Compound	Case	Functional	Remark	Lattice thermal conductivity (T = 300 K, boundary mean free path Λb = 20 nm) [W/(m K)]	Lattice thermal conductivity (T = 300 K, boundary mean free path Λb = 100 nm) [W/(m K)]	Lattice thermal conductivity (T = 300 K, boundary mean free path Λb = 1000 nm) [W/(m K)]
β-silicon carbide	S on the C site, q = +2, n_def = 1 × 10²⁰ cm⁻³, no scattering by free carriers	r²SCAN + T-matrix and Boltzmann transport	this method missed its lab check on dopants that give free carriers; the defect's scattering is probably a little low; may not be converged in the phonon mesh	31.0	73.4	151